With DFT-PBEsol, we obtain for RuN2 [Pnnm] a cell volume per atom of 8.8 Å³/atom.
With DFT-HSE06, we obtain for Cu6InSn [P4/mmm] (1 + 1 superlattice) a cell volume per atom of 14.4 Å³/atom.